When a neutral S atom on Si's site in H-terminated Si(001)-(2×1) under −1.5% biaxial strain (lateral cell area of 2.29 nm²) is calculated with rev-vdW-DF2//r²SCAN+rVV10 (remark: r2SCAN+rVV10 missed its lab check), the segregation energy from the ninth atomic layer to the third atomic layer (between the dimer rows) (negative if favourable) is 0.17 eV, the segregation energy from the ninth atomic layer to the fourth atomic layer (between the dimer rows) (negative if favourable) is 0.05 eV, the segregation energy from the ninth atomic layer to the fourth atomic layer (under a dimer row) (negative if favourable) is 0.06 eV, the segregation energy from the ninth atomic layer to the sixth atomic layer (negative if favourable) is 0.00 eV and the segregation energy from the ninth atomic layer to the top atomic layer, with that site's H gone to the gas as ½ H2 (negative if favourable) is -1.10 eV.